Computed values

r2SCAN predicts that orthorhombic CoIr₅Al₆ in Cmmm has a shortest Co–Al bond length of 2.53 Å and a shortest Ir–Al bond length of 2.54 Å. r2SCAN+U predicts that Ra4CaMn2MoO12 in R3m has a shortest Mo–O bond length of 1.83 Å, a shortest Mn–O bond length of 1.84 Å, a shortest Ca–O bond length of 2.21 Å and a shortest Ra–O bond length of 2.83 Å. r2SCAN+rVV10 predicts that Cs3Ce3PuSe8 in R-3m has a shortest Pu–Se bond length of 2.93 Å, a shortest Ce–Se bond length of 2.94 Å and a shortest Cs–Se bond length of 3.61 Å. r2SCAN gives tetragonal Hf₃TaRh₂ in P4/mmm a shortest Hf–Rh bond length of 2.78 Å and a shortest Hf–Ta bond length of 2.94 Å. r2SCAN predicts that orthorhombic Na₅VO₅ in Pbcm has a shortest V–O bond length of 1.71 Å and a shortest Na–O bond length of 2.23 Å. r2SCAN predicts that rhombohedral La₃Co₇Zn₂ in R3̄m has a Co–Co nearest-neighbor distance of 2.50 Å, a shortest Co–Zn bond length of 2.56 Å, a shortest La–Zn bond length of 2.93 Å and a shortest La–Co bond length of 3.00 Å. r2SCAN predicts that tetragonal Ag₂Zn₉Ga in P4/mmm has a shortest Ag–Zn bond length of 2.74 Å, a shortest Zn–Ga bond length of 2.74 Å and a Zn–Zn nearest-neighbor distance of 2.74 Å. r2SCAN predicts that Cu2CdGeSeS3 in Cm has a shortest Ge–S bond length of 2.26 Å, a shortest Cu–S bond length of 2.28 Å, a shortest Ge–Se bond length of 2.37 Å and a shortest Cd–S bond length of 2.55 Å.